Calculated properties

crystal & space group & functional & average interband ε$_2$ from 800 to 2500 nm & average C$_{abs}$/V of a small sphere in water (λ = 700–1350 nm) [μm² per μm³] & average C$_{abs}$/V of a small sphere in water (λ = 400–700 nm) [μm² per μm³] \\
\hline
Mg2RhGe & P63/mmc & DFT (r2SCAN) & 17.7 & 4.4 & 21.9 \\
Ge$_3$Na$_2$Zn & Cm & DFT (r2SCAN) & 16.2 & 4.2 & 9.5 \\
Pt5AlP & P4/mmm & DFT (r2SCAN) & 24.8 & 2.2 & 10.4 \\
Cu$_2$Mg & P6$_3$/mmc & DFT (r2SCAN) & 40.7 & 1.3 & 21.3 \\
Nb$_6$PdRh & P4/mmm & DFT (r2SCAN) & 62.6 & 2.1 & 8.5 \\
CaPd4Te2 & P42/mnm & DFT (r2SCAN) & 17.7 & 6.0 & 18.6 \\
Y10In3Bi3 & P-62m & r2SCAN+rVV10 & 24.9 & 5.3 & 17.4 \\
In$_2$La$_5$Te$_2$ & Cmce & r2SCAN+rVV10 & 24.6 & 7.1 & 22.3 \\
FeNb$_8$ & Fmmm & r2SCAN+rVV10 & 68.9 & 3.0 & 12.1 \\
Nb2Cr2C3 & C2/m & DFT (r2SCAN) & 40.6 & 4.5 & 12.3 \\
Ge$_2$NY$_4$ & I4/mmm & DFT (r2SCAN) & 15.5 & 7.6 & 16.1 \\
Re4As5S4 & F-43m & DFT (r2SCAN) & 6.1 & 2.0 & 7.2 \\
ordered Hf$_{0.25}$Ti$_{0.75}$ & P6$_3$/mmc & DFT (r2SCAN) & 38.5 & 3.8 & 12.5 \\
InPtSc & P$\bar{6}$2m & DFT (r2SCAN) & 22.3 & 5.5 & 15.4 \\
orthorhombic bismuth manganite & - & r2SCAN+rVV10 & 4.8 & 12.9 & 4.8 \\
Cu$_4$MgSn & F$\bar{4}$3m & DFT (r2SCAN) & 33.9 & 1.73 & 11.8 \\